First-principles data

1. 4H-SiC(0001), with one OH on each top Si atom, recoil ejection of C from the surface, primary knock-on atom C, 2.67 Å deeper than the outermost atom, 4 C–Si bonds to the slab, directed along the normal toward vacuum, 0.98 nm² cell, 0 K: r²SCAN ⟨d(C-Si)⟩ to the surface before the kick 1.88 Å